Formula	Space group	System	Theory	Remark	Result
Ge$_{3}$Si$_{5}$	P3m1, no. 156	neutral germanium self-interstitial (Ge$_{i}$), 32-atom cell	revTPSS	-	calculated E$_{gap}$ (HOMO-LUMO) 0.000 eV
rocksalt PbSe	Fm-3m, no. 225	gallium-for-lead substitution (Ga$_{Pb}$), 1 in 16	LDA	-	calculated E$_{gap}$ (HOMO-LUMO) 0.000 eV
6H-SiC	-	nitrogen-for-carbon substitution (N$_{C}$) (site 2 of 3), 16.7% N	PBE	-	calculated E$_{gap}$ (HOMO-LUMO) 0.000 eV
Ga$_{4}$Te$_{2}$SeS	P3m1, no. 156	neutral gallium-on-tellurium antisite defect (Ga$_{Te}$) (site 1 of 2), 32-atom cell	PBE+D3	-	calculated E$_{gap}$ (HOMO-LUMO) 0.000 eV
HfZr$_{3}$Si$_{4}$S$_{4}$	I4mm, no. 107	neutral silicon self-interstitial (Si$_{i}$), 24-atom cell	r²SCAN+rVV10	-	calculated E$_{gap}$ (HOMO-LUMO) 0.000 eV
Sr$_{2}$GaSbO$_{6}$	P4/mbm, no. 127	neutral vacancy on the oxygen sublattice (V$_{O}$) (next to 1 Ga and 1 Sb), 40-atom cell	HSE06@PBE	-	calculated E$_{gap}$ (HOMO-LUMO) 2.661 eV
orthorhombic Sb2Se3	Pnma	Si substituting for Sb (5-fold site), 6.25% Si	HSE06@PBE	-	calculated E$_{gap}$ (HOMO-LUMO) 0.519 eV; M$_{tot}$ per cell 1 Bohr magnetons; maximum local spin moment 0.180 Bohr magnetons
PdPt$_{3}$S$_{4}$	Fmmm, no. 69	-	GFN1-xTB (tight binding)	doubtful: it relaxed to a cell whose proportions differ from the given one's by over 8%	calculated E$_{gap}$ (HOMO-LUMO) 0.000 eV
Pb$_{2}$SnSe$_{3}$	C2/m, no. 12	gallium-for-lead substitution (Ga$_{Pb}$) (site 2 of 2), 25% Ga	PBE	-	calculated E$_{gap}$ (HOMO-LUMO) 0.000 eV
Si3Ge2Sn	P3m1	neutral Ge-on-Si antisite (next to 1 Ge and 3 Sn), 24-atom cell	PBEsol	-	calculated E$_{gap}$ (HOMO-LUMO) 0.000 eV
Pb$_{2}$HfTiO$_{6}$	I4mm, no. 107	indium-for-lead substitution (In$_{Pb}$), 1 in 8	HSE06	-	calculated E$_{gap}$ (HOMO-LUMO) 1.343 eV; M$_{tot}$ per cell 1 Bohr magnetons; maximum local spin moment 0.185 Bohr magnetons
half-Heusler HfPdSn	F-43m	neutral Pd-on-Sn antisite, 24-atom cell	PBEsol	-	calculated E$_{gap}$ (HOMO-LUMO) 0.000 eV